Calculated properties

compound, space group, system, experiment, functional, result
zinc blende Sn₀.₅Ge₀.₅, -, -, -, RPBE, bulk modulus B 42 GPa
A-La₂O₃, -, "+3% biaxial strain in (0001), no Poisson relaxation", "unstrained La2O3 (P-3m1): electronic permittivity 4 (from refractive index squared), refractive index 2.03 (at 589 nm)", revPBE, lowest optical-branch frequency at the BZ center (negative for an imaginary mode) 85.26 cm^-1; direction-averaged optical dielectric constant 4.714; long-wavelength refractive index n∞ averaged over polarisation directions 2.171; ne − no -0.013
NbTi₃O₈, C222, "[100], [010] shear strain component = +3%", -, DFT-PBE, average nearest-neighbor distance 1.965 Å; distance from titanium to the closest atom in its first coordination shell 1.940 Å; longest Ti bond length in the first coordination shell 2.019 Å
Li5SbO5, C2/m, -, -, hybrid DFT (HSE06), calculated lowest direct band-gap energy E_dir 5.105 eV